DFT results

* BiFeO3 [P4mm], +3% uniaxial strain along [100]: r2SCAN+rVV10 net magnetization 0.0 μB per atom; vs lab value: BiFeO3 (perovskite): saturation moment per atom 0.01 μB (in a saturating field, 5 K, weak ferromagnetism of canted antiferromagnet, epitaxial film, SQUID magnetometry)
* CrTa4NbC6 [P2/m]: HISS net magnetization 0.2 μB per atom
* OsTe2Br12 [C2/m]: HSE06 net magnetization 0.1 μB per atom
* V3HfCN3 [P4/mmm], using the Ti3HfCN3 cell parameters: v2-sregTM net magnetization 0.4 μB per atom
* Ru5CoNi2 [I4/mmm], external pressure of 4 GPa: LDA (VWN) net magnetization 0.2 μB per atom
* NbFe2Si [Fm-3m]: PBEsol net magnetization 0.2 μB per atom
* LaFe4Al8 [I4/mmm], biaxial ε∥ = -0.75%, (001) plane: AM05 net magnetization 0.4 μB per atom
* Fe3Al [Fm-3m]: TM net magnetization 1.5 μB per atom; vs lab value: saturation moment per atom 1.3 μB
* distrontium iridium tetroxide [P2/m]: optB88-vdW net magnetization 0.1 μB per atom; vs lab value: Sr2IrO4 (I41/acd): saturation moment per atom 0.0071 μB (polycrystal, 5 K, weak ferromagnet, moment at 70 kOe, vibrating sample magnetometer)
* Ba2MnMoO6 [Fm-3m], external pressure of 10 GPa: SCAN net magnetization 0.5 μB per atom
* MnPtPd2 [P4/mmm], on the lattice of MnPtNi2: PBEsol net magnetization 1.0 μB per atom
* Cr2OTeCl2 [Pmmn], external pressure of 1 GPa: rVV10 net magnetization 1.0 μB per atom
* NiTeBr [R3m], on the lattice of RhTeBr: MGGAC net magnetization 0.3 μB per atom
* L10 PtMn: r2SCAN net magnetization 0.0 μB per atom
* TaWCo3Cu [R3m]: r2SCAN net magnetization 1.1 μB per atom
* Fe6InSi [R-3m], magnetic ordering: ferromagnetic: PBEsol+SOC net magnetization 1.4 μB per atom